reaction Mo((CH3)3CN)2Cl2* → Mo(CH3C(CH2)(CH3)N)((CH3)3CN)Cl2* + H* on Mo(110)
functional: harmonic transition-state theory on optB88-vdW//rev-vdW-DF2
remark: the same calculation in rev-vdW-DF2 missed its lab check on barriers; it probably has a faster way to split
log10 of the forward rate constant in s⁻¹ (200 °C): 5.9
log10 of the forward rate constant in s⁻¹ (300 °C): 7.1
log10 of the forward rate constant in s⁻¹ (400 °C): 8.0
log10 of the backward rate constant in s⁻¹ (300 °C, per site at unit coverages): 2.0
log10 of the reaction probability per collision from the gas (300 °C): 0.0

gaseous SiH2Me, name: dihydrido(methyl)silicon
functional: ωB97M-V without VV10//ωB97X-D3(BJ)
dipole moment: 0.87 D

low-cristobalite SiO₂(101) with 4.9 single silanol groups per square nanometre, reaction O-Si(nPr)Cl2* + H → O-SiCl2* + C3H8 (ligand's removal by a hydrogen atom; following O-H* + Si(nPr)Cl3 → O-Si(nPr)Cl2* + HCl; the grafted Si is bonded to one O of the surface), 1.63 nm² simulation cell
functional: transition-state theory on ωB97M-V//r²SCAN+rVV10
remark: not checked against measurements
log10 of the rate of crossing the barrier in s⁻¹ (from the gas at 1 Torr, per free site, 100 °C): -13.2
log10 of the rate of crossing the barrier in s⁻¹ (from the gas at 1 Torr, per free site, 200 °C): -9.3
log10 of the rate of crossing the barrier in s⁻¹ (from the gas at 1 Torr, per free site, 300 °C): -6.7
log10 of the rate of crossing the barrier in s⁻¹ (from the gas at 1 Torr, per free site, 400 °C): -4.9

rock-salt niobium(IV) carbide (Fm3̄m)
functional: r²SCAN + SOC
remark: not checked against measurements
squared Drude plasma energy: 58.7 eV²

gaseous Ge(NMe2)3, name: tris(dimethylamido)germanium
functional: binary-encounter-Bethe (BEB) theory on Hartree-Fock orbitals with an ωB97M-V threshold
remark: not checked against measurements
electron-impact ionization rate coefficient (Maxwellian electrons, kT = 2 eV): 1.1e-15 m³/s
electron-impact ionization rate coefficient (Maxwellian electrons, kT = 3 eV): 6.7e-15 m³/s
electron-impact ionization rate coefficient (Maxwellian electrons, kT = 5 eV): 3.7e-14 m³/s
electron-impact ionization rate coefficient (Maxwellian electrons, kT = 10 eV): 1.8e-13 m³/s

one vanadium atom on an unsupported, defect-free monolayer of 1H-MoTe₂
functional: HSE06+rVV10 on r²SCAN+rVV10 geometries
remark: not checked against measurements; assumes that the spin changes freely
barrier to pass through the sheet from its deepest site: 3.24 eV

amorphous Si₄O₅N₂ with one added Y atom, charge 0 e, most stable site in each amorphous cell, cell-averaged
functional: PBEsol on r²SCAN geometries
remark: not checked against measurements; a learned potential made the glass; an electronic state is unsure
solution energy (against bulk Y): -1.63 eV
solution energy (against a free Y atom): -6.24 eV

the gas-phase dissociation SiH2FCl⁺ → SiH2Cl + F⁺
functional: ωB97M-V//ωB97X-D3(BJ)
remark: not checked against measurements
dissociation energy at 0 K: 12.49 eV

aqueous conversion of [NiF3(OH)(H2O)2]²⁻ (distorted octahedral, triplet) to [NiF3(OH)(H2O)]²⁻ (square pyramidal, triplet), mass-balanced with liquid-phase water
functional: PBE0-D3(BJ)/SMD//B3LYP-D4 with no outer waters
remark: not checked against measurements; a species may have a lower form
standard Gibbs energy change at 25 °C: -3.6 kJ/mol

the reaction CH3CH(CH2)CH3* → CH3C(CH2)CH3* + H* on Al-terminated γ-TiAl(110)
functional: RPBE//rev-vdW-DF2
remark: not checked against measurements
reaction energy (each species adsorbed separately): 0.01 eV

HfCl₄ adsorbed at the bare (100) facet of TaC, adsorbed as the whole molecule, 0.78 per square nanometre
functional: vdW-DF2
remark: the same calculation in r2SCAN+rVV10 missed its lab check
adsorption energy (negative if bound): -2.71 eV

reaction CF₂ClBr(g) + e⁻ → CFClBr(g) + F⁻(g)
functional: ωB97M-V//ωB97X-D3(BJ)
remark: not checked against measurements
thermochemical threshold energy at 0 K: 1.58 eV

the reaction Sc(Me-amd)Cp2(g) + 2 [AlI3]2(g) + 5 H2(g) → Al3Sc(s) + AlCp(g) + CpH(g) + CH3NCCH2(g) + HCN(g) + 12 HI(g), Me-amd: N,N'-dimethylacetamidinate
functional: rev-vdW-DF2
remark: this method missed its lab check, putting depositions too far uphill
electronic reaction energy: 19.56 eV
reaction free energy with each gas at 1 bar (200 °C): 12.91 eV
reaction free energy with each gas at 1 bar (300 °C): 11.72 eV
reaction free energy with each gas at 1 bar (400 °C): 10.53 eV

monoclinic hafnium dioxide, Sn-vacancy pair (Sn_Hf–V_O), charge +1, spin 1/2, on the O site with 3 Hf at a mean 2.08 Å, about C1 symmetry, nucleus: O with 2 Hf at 2.01 to 2.07 Å and 1 Sn at 2.17 Å, 2.17 Å from the atom with the most spin
functional: r²SCAN on HSE06 geometries
remark: this charge is never the stable one; in a test radical the isotropic part was over 25% off the all-electron value
isotropic ¹⁷O hyperfine coupling a: -61.0 MHz
axial ¹⁷O hyperfine coupling b (A∥ = a + 2b): -18.0 MHz

a-Al₂O₃ with an OH site density of 7.2 sites/nm², reaction SiH3Me → SiH2Me* + H* (SiH3Me = methylsilane), 1.11 nm² periodic slab model
functional: rev-vdW-DF2//r²SCAN+rVV10
remark: not checked against measurements; one patch of a glass that a learned potential made; the slab has a lower form
reaction energy (from the separated reactants to the adsorbed products): 0.31 eV

Al₃Hf₂ (Fdd2)
functional: optB88-vdW//rev-vdW-DF2
energy of formation: -0.43 eV per atom

reaction PtCl₂(a) → PtCl(a) + Cl(a) on PtSi(011), Si termination, b < a < c axis convention
functional: rev-vdW-DF2
remark: this method puts whole depositions too far uphill
reaction energy (each species adsorbed separately): -0.61 eV

bare Ru(0001), (cyclopentadienyl)tris(dimethylamido)hafnium adsorbed on a full inhibitor layer of 1,3-dimethylimidazol-2-ylidene (bound by IMe → C5H7N2* + ½ H2; 3.8 per nm²), 1.57 nm² cell, gas at 10 Pa
functional: transition-state theory on optB88-vdW//r²SCAN+rVV10
remark: not checked against measurements; with estimated vibrations
log10 of the equilibrium fractional coverage by the intact molecule, ignoring reactions (250 °C): -7.9

indium gallium zinc oxide (P2/m), Ga-Zn pair (Ga_Zn–Zn_Ga), Ga and Zn arranged in rows, defect charge +1, total spin 1/2, approximate point group C1
functional: r²SCAN on HSE06 geometries
net spin on all the Ga atoms: -0.01 electrons
net spin on all the In atoms: -0.01 electrons
net spin on all the O atoms: 0.94 electrons
net spin on all the Zn atoms: 0.08 electrons

bare tungsten(110), reaction Hf(NEtMe)4 → C12H31HfN4* + H* (by C-H scission; Hf(NEtMe)4 = tetrakis(ethylmethylamido)hafnium) at a full inhibitor layer of aniline (bound by aniline → C6H6N* + ½ H2; 2.0 per nm²), less one molecule per cell,, 1.48 nm² periodic slab model
functional: rev-vdW-DF2//r²SCAN+rVV10
remark: not checked against measurements
reaction energy (from the separated reactants to the adsorbed products): -2.18 eV

4H-carborundum, B-H pair (B_Si–Hᵢ), 4H polytype, charge -1, spin 1/2, on the hexagonal site of Si, about C3v symmetry, nucleus: Si with 4 C at 1.87 to 1.91 Å, 2.55 Å from the atom with the most spin, mean of 3 alike
functional: HSE06
remark: the isotropic part lacks core polarization
isotropic ²⁹Si hyperfine coupling a: -26.7 MHz
axial ²⁹Si hyperfine coupling b (A∥ = a + 2b): -1.93 MHz

amorphous W₂C with one W atom replaced by Cu, site average
functional: PBEsol on r²SCAN geometries
remark: not checked against measurements; a learned potential made the glass
substitution energy (against bulk Cu and bulk W): 0.77 eV

cuprite dicopper oxide, Pd dopant on a Cu site, chemical potentials referenced to the elemental phases
functional: rev-vdW-DF2 with HSE06 band edges
remark: not checked against measurements
formation energy with Fermi level in mid gap: 0.69 eV
most stable charge with Fermi level in mid gap: 0.00 e

CH₃NCH₂ adspecies on the Si-terminated (011) surface of IrSi (cell axes b < a < c)
functional: rev-vdW-DF2
shortest bond from adsorbate C to surface Ir: 2.17 Å
shortest bond from adsorbate N to surface Si: 1.72 Å
longest C-H bond length within the adsorbate: 1.12 Å
C-N bond length within the adsorbate: 1.45 Å

fluorine–rhenium neutral-atom pair in isolation, screened-to-unscreened ratio of the internuclear potential, for the lowest state found
functional: scalar-relativistic r²SCAN
remark: not checked against measurements; lacks spin-orbit coupling, which matters here
screening function (1.4 Å apart): 0.000390
screening function (1.5 Å apart): -0.000158
screening function (1.6 Å apart): -0.000509

perovskite SrTiO₃ with 1 Ti replaced by Hf in a supercell of 4 formula units, epitaxial (001) film, -1% in-plane biaxial strain, P1 symmetry, axes a_pc ≤ b_pc
functional: PBEsol
remark: the same calculation in PBEsol on the r2SCAN+rVV10 structure missed its lab check; functionals give different space groups; for one orientation of the dopants
optical permittivity along a: 5.66
optical permittivity along b: 5.66
optical permittivity along c: 5.46

gas-phase reaction Mg(OtBu)2 + NH3 → Mg(NH2)(OtBu) + tBuOH
functional: r²SCAN-D4//PBE0-D3(BJ)
remark: not checked against measurements
reaction enthalpy at 298 K: 61.6 kJ/mol

gas-phase dissociative electron attachment e⁻ + Pt(allyl)2 → Pt(allyl) + allyl⁻
functional: B2GP-PLYP-D3(BJ)//ωB97X-D3(BJ)
remark: not checked against measurements
thermochemical threshold energy at 0 K: 3.71 eV

reaction 4 [Al(N(CH3)2)3]2(g) + Ta(CH3)3Cl2(g) → Al3Ta(s) + 3 Al(N(CH3)2)2(CH3)(g) + 2 Al(N(CH3)2)2Cl(g) + 7 HN(CH3)2(g) + 7 CH3NCH2(g)
functional: rev-vdW-DF2
remark: this method missed its lab check, putting depositions too far uphill
electronic reaction energy: 16.74 eV
reaction free energy with each gas at 1 bar (200 °C): 3.88 eV
reaction free energy with each gas at 1 bar (300 °C): 1.39 eV
reaction free energy with each gas at 1 bar (400 °C): -1.07 eV

the gas-phase dissociation MoSF3 → MoF3 + S
functional: ωB97M-V//ωB97X-D3(BJ)
remark: not checked against measurements
bond dissociation energy at 0 K: 3.62 eV

perovskite SrTiO₃ with 4 Sr replaced by Ba in a supercell of 8 formula units, one quasi-random cell, (001) film clamped to the lattice of LaNiO3, space group P42mc
functional: r²SCAN+rVV10
remark: not checked against measurements; functionals give different forms of the perovskite cell; for one orientation of the dopants
strain energy relative to the stress-free cell: 125.4 meV per formula unit
mean in-plane stress (positive if tensile): -8.8 GPa
imposed biaxial strain (positive if tensile): -3.66 %

one Ar atom on free-standing graphene with a divacancy whose 4 rim atoms are replaced by O
functional: r²SCAN+rVV10
remark: r2SCAN+rVV10 missed its lab check on the few such cases measured
energy relative to the free gas (at the transition state for passing through): 5.73 eV
adsorption energy (in its physisorption well, negative if bound): -0.124 eV
barrier to pass through the sheet from its physisorption well: 5.85 eV